Calculated properties

C1 Co2 Ru1 Y1 [No. 123] | DFT-r2SCAN | bulk modulus B 172 GPa
K5 O10 V3 [No. 92] | DFT-r2SCAN | bulk modulus B 33 GPa
Sc3AsPO [P21/m] | DFT-r2SCAN | bulk modulus B 85 GPa
Ag1 Al2 Cu1 S4 [No. 121] | DFT-r2SCAN | bulk modulus B 81 GPa
O6 Sn1 Te1 Zn1 [No. 150] | DFT-r2SCAN | bulk modulus B 160 GPa
Au1 La3 Se7 Sn1 [No. 173] | r2SCAN+rVV10 | bulk modulus B 57 GPa
Cu2 Ni1 Sr1 [No. 160] | DFT-r2SCAN | bulk modulus B 68 GPa
Cu1 Ga1 Ni1 Pd1 [No. 119] | DFT-r2SCAN | bulk modulus B 181 GPa
B2 Ba1 O6 Zn2 [No. 2] | DFT-r2SCAN | bulk modulus B 79 GPa
Ir1 La2 Rh3 [No. 166] | DFT-r2SCAN | bulk modulus B 156 GPa
C3 N2 O1 Zr6 [No. 12] | DFT-r2SCAN | bulk modulus B 236 GPa
Ca1 Ga2 Ni4 Y2 [No. 12] | DFT-r2SCAN | bulk modulus B 94 GPa
Se1 Y8 [No. 189] | DFT-r2SCAN | bulk modulus B 45 GPa
SrZrGe2O7 [C2] | DFT-r2SCAN | bulk modulus B 119 GPa
AgScTe2 [P-421m] | r2SCAN+rVV10 | bulk modulus B 54 GPa
WOCl4 [I4] | r2SCAN+rVV10 | bulk modulus B 16 GPa